Computed values

crystal  symmetry  functional  remark  result
Fe3TlTe3  P63/m  WC  doubtful: it includes the strain energy of another functional's geometry  formation energy from the elements -0.13 eV per atom
ordered In0.5Al0.5Sb0.25As0.5P0.25  Pmm2  PBE  -  lattice constant a 4.247 Å; unit-cell parameter b 8.497 Å; unit-cell parameter c 6.009 Å; ρ_calc 4.489 g cm⁻³; avg. NN distance rNN 2.534 Å